Computed values

PbNbS2 [P63/mmc]; r2SCAN; phonon-limited resistivity at 300 K 19 μΩ cm
BaRu2P2 [I4/mmm]; r2SCAN; phonon-limited resistivity at 300 K 21 μΩ cm
CaSn2 [P63mc]; PBEsol; phonon-limited resistivity at 300 K 48 μΩ cm
N4SSc5 [R-3m]; r2SCAN; phonon-limited resistivity at 300 K 27 μΩ cm
AuLi3 [Fm-3m]; PBEsol; phonon-limited resistivity at 300 K 23 μΩ cm
CoSn2Zr6 [P-62m]; r2SCAN; phonon-limited resistivity at 300 K 64 μΩ cm
Zr2Si2SbTe [P4mm]; PBEsol; phonon-limited resistivity at 300 K 21 μΩ cm
Ca3Ge4Rh4 [I-43m]; PBEsol; phonon-limited resistivity at 300 K 67 μΩ cm
shandite (Ni3Pb2S2); r2SCAN; phonon-limited resistivity at 300 K 90 μΩ cm
GaIrV6 [Pm-3]; r2SCAN; phonon-limited resistivity at 300 K 78 μΩ cm
BeNi2Si [Fm-3m]; PBEsol; phonon-limited resistivity at 300 K 8 μΩ cm
LiMgPdPt [F-43m]; r2SCAN; phonon-limited resistivity at 300 K 3 μΩ cm
Rh2Si2Y [I4/mmm]; PBEsol; phonon-limited resistivity at 300 K 17 μΩ cm
BBaHRu [P4/nmm]; PBEsol; phonon-limited resistivity at 300 K 176 μΩ cm
AgBi2Zr6 [P-62m]; PBEsol; phonon-limited resistivity at 300 K 66 μΩ cm
CaYS2 [R-3m]; PBEsol; phonon-limited resistivity at 300 K 20 μΩ cm